Task: estimate the r2SCAN+rVV10 result for a Ti$_{4}$SnTe(001) slab in I4mm.
Answer: E$_{surf}$ 1.09 J/m2